formula, case, method, remark, ¹⁴N isotropic hyperfine coupling constant [MHz], ¹⁴N anisotropic hyperfine constant b (A∥ = a + 2b) [MHz]
aluminium nitride, "Al-site Mg adjacent to Al-site Li (Mg_Al–Li_Al), charge -1, spin 1, about Cs symmetry, nucleus: N with 2 Al at 1.85 Å, 1 Mg at 2.02 Å and 1 Li at 2.15 Å, with the most spin", r²SCAN on HSE06 geometries, in a test radical the isotropic part was over 25% off the all-electron value, 20.1, 16.5